{"formula": "Nb2Cr3Ir", "sg": "P63/mmc", "xc": "r2SCAN meta-GGA", "density of states at the Fermi energy [per eV per atom]": 0.82}
{"formula": "YAlSi", "sg": "P-6m2", "xc": "r2SCAN meta-GGA", "resistivity × MFP, worst axis [×10⁻¹⁶ Ω m²]": 61.7}
{"formula": "intermetallic Ti3NbIr2", "sg": "Cmmm", "xc": "r2SCAN meta-GGA", "imaginary part of the interband dielectric function at 0.5 eV": 44, "imaginary part of the interband dielectric function at 0.75 eV": 42, "imaginary part of the interband dielectric function at 1 eV": 39, "imaginary part of the interband dielectric function at 1.25 eV": 42, "imaginary part of the interband dielectric function at 1.5 eV": 48, "imaginary part of the interband dielectric function at 2 eV": 39}
{"formula": "Cs2VO(P2O7)", "sg": "Pnma", "xc": "HSE06 hybrid DFT", "max. abs. magnetic moment per V atom (within atomic spheres) [Bohr magnetons]": 0.70}